| compound | space group | case | method | surface energy [J/m2] |
|---|---|---|---|---|
| Ni3InGa2 | P6/mmm | (20-21) surface plane, spin-restricted | r2SCAN meta-GGA | 1.56 |